First-principles data

GeSiO4 (C2) (at 4 GPa) was studied in vdW-DF-cx (remark: doubtful), where its directionally averaged hole effective mass (harmonic mean) equals 3.464 m₀.

Within DFT-LDA, CaSnCl4 (P4/nmm) (at p = 2 GPa) is found to have a directionally averaged hole effective mass (harmonic mean) of 1.296 m₀.